Formula, Case, Method, Remark, min. Cl-Cu bond length (to surface) [Å], d_max(Cl–Cu) to the surface [Å], Height above the topmost non-hydrogen atom of the adsorbate-free surface [Å]
bare Cu(111), "Cl atom (bonded to 3 Cu of the surface; one of 3 alike) of reacted SbCl3 (split into Sb (on Cu) and 3 × Cl (on Cu)), coverage 1.14 per nm²", r²SCAN+rVV10, other products may be lower, 2.33, 2.40, 1.9